Calculated properties

* Sc2Co3Ir [P6_3/mmc, No. 194]: r2SCAN formation energy from the elements -0.49 eV per atom